At the DFT (r2SCAN) level, cubic Zn2Ge3O8 [P4_332] shows a calculated minimum direct band gap of 3.37 eV.
At the hybrid DFT (HSE06) level, PdGeTeO6 [P-31c] shows a calculated minimum direct band gap of 3.45 eV.
According to hybrid DFT (HSE06), tetragonal CaSiN2 [P4_12_12] has a calculated minimum direct band gap of 4.44 eV and a volumetric mass density of 3.23 g/cm3. In the lab, CaSiN2 (orthorhombic, Pbca) shows an optical gap of 4.16 eV (powder, diffuse reflection spectrum).
According to hybrid DFT (HSE06), monoclinic DyB3O6 [C2/c] (remark: 4f levels left out) has a calculated minimum direct band gap of 7.11 eV.